Computed values

| Formula | Space group | Functional | Refractive index in PBEsol | Birefringence in PBEsol |
|---|---|---|---|---|
| rubidium dititanate | C2/m, monoclinic | PBEsol, on the structure from HSE06, of the electrons alone, at long wavelengths | 1.897 | 0.116 |
| CsNaPdP2 | Cmcm, orthorhombic | PBEsol, on the structure from r²SCAN+rVV10, of the electrons alone, at long wavelengths | 3.169 | 1.272 |
| KNi2S3 | P-3m1, trigonal | PBEsol, on the structure from r²SCAN, of the electrons alone, at long wavelengths | 3.689 | 2.136 |
| RbPd2Se3 | R-3m, rhombohedral | PBEsol, on the structure from r²SCAN+rVV10, of the electrons alone | 3.460 | 1.542 |